oxidation by aqueous H2O2 of the Si–Si bond in silicon modeled as a Si(SiH3)(OH)2–SiH3 cluster, no further explicit waters, etchant at 1 mol/L, one-step oxidation by ωB97M-V/SMD//B3LYP-D4 (remark: this method missed its lab check) => relative electronic energy of the pre-reactive complex (separated reactants set to zero) -24.7 kJ mol⁻¹, electronic energy change from the isolated reactants to the product complex -582.6 kJ mol⁻¹
HF-mediated Si–O bond scission in the SiO2 model cluster Si(OH)3-OSi(OH)3 in water, no further explicit waters, etchant at 1 mol/L, associative path by ωB97M-V/SMD//B3LYP-D4 (remark: this method missed its lab check) => relative electronic energy of the pre-reactive complex (separated reactants set to zero) -36.1 kJ mol⁻¹, relative electronic energy of TS1 (Si–F formation and H transfer, separated reactants set to zero) 42.3 kJ mol⁻¹, electronic energy of INT (adduct) relative to infinitely separated reactants -46.4 kJ mol⁻¹, relative electronic energy of transition state 2 (Si-O scission and H transfer, separated reactants as zero) 47.4 kJ mol⁻¹, electronic energy change from the isolated reactants to the product complex -55.1 kJ mol⁻¹
HCl-mediated Sc–O bond scission in the Sc2O3 model cluster ScCl2(H2O)-OSc(OH)2(H2O) in water, extra explicit H2O: 3, etchant: 1 mol/L, preassociated, pathway: metal binds incoming ligand first by ωB97M-V/SMD//B3LYP-D4 (remark: this method missed its lab check; includes the metal's uptake of water; the metal may hold too few waters; forms with a further bridge, which can be much lower, were left out) => relative electronic energy of the pre-reactive complex (separated reactants set to zero) -206.8 kJ mol⁻¹, electronic energy of the first transition state (Sc-Cl bond formation) relative to the separated reactants -186.1 kJ mol⁻¹, reaction intermediate electronic energy (bond not yet cleaved, incoming non-water group coordinated to the metal, zero at infinitely separated reactants) -222.8 kJ mol⁻¹, second-step (Sc–O bond scission) transition-state electronic energy relative to the reactants at infinite separation -158.4 kJ mol⁻¹, electronic energy change from the isolated reactants to the product complex -176.4 kJ mol⁻¹
the aqueous cleavage of the Si-Si bond of SiH(OH)-SiH2 in the ring SiH(OH)(SiH2)5 (a cluster model of amorphous silicon) by OH⁻, 3 further explicit waters, etchant at 1 mol/L, associative path by ωB97M-V/SMD//B3LYP-D4 (remark: this method missed its lab check) => relative electronic energy of the pre-reactive complex (separated reactants set to zero) -85.9 kJ mol⁻¹, electronic energy of the first transition state (Si-O bond formation) relative to the separated reactants -38.3 kJ mol⁻¹, electronic energy ΔE of the first intermediate (an adduct) with the separated reactants as zero -71.5 kJ mol⁻¹, Eel(TS2, Si–Si breaking) − Eel(separated reactants) -67.2 kJ mol⁻¹, INT2 electronic energy relative to infinitely separated reactants (bond broken, new substituent on the central atom) -92.1 kJ mol⁻¹, ΔE(TS3, H transfer) relative to isolated reactants -68.4 kJ mol⁻¹